compound, space group, case, theory, remark, result
HfZrAs2, P-6m2, -, r2SCAN, -, D(E) averaged from about 0.4 eV below to about 0.4 eV above EF 0.328 states/eV per atom
Au6CdS6Zr, R3, -, MACE-MPA-0+D3(BJ) (machine-learned potential), -, elastic constant C44 15.81 GPa; maximum phonon frequency at Γ (simulation cell) 350.7 cm-1; Voigt-Reuss-Hill Poisson ratio ν_VRH 0.317; longitudinal sound speed in the polycrystalline material 2.466 km/s; aggregate shear-wave velocity VS 1.276 km/s; Debye temperature from elastic constants 149.1 K
(1 0 0) ordered TiGe0.5Si1.5 surface, C2, 4.2-Å-thick slab, PBEsol, -, surface energy 1.75 J/m^2
NbS2Cl2, C2/m, -, optB88-vdW, -, formation energy from the elements -1.38 eV per atom
CsNbO6W, Imma, -, r2SCAN, -, mean atomic volume 15.6 Å^3/atom
CGeSi2, R3m, "vanadium-on-Si substitution (3-fold site), site fraction 1/14", PBE, -, D(E) averaged from about 0.4 eV below to about 0.4 eV above EF 0.267 states/eV per atom; DOS spin polarization near EF 28.52 %; net spin magnetisation per cell 2.574 μ_B; maximum site-projected spin moment 1.887 μ_B
InAlP2, P3m1, "(11-20) surface, 6.0 Å film", LDA, doubtful: it includes the strain energy of another functional's geometry, surface energy 0.87 J/m^2
HgP4, P21/c, -, PBEsol+D3(BJ), -, calculated widest band gap in the vicinity of the Fermi level 0.624 eV; calculated energy gap between occupied and unoccupied states 0.624 eV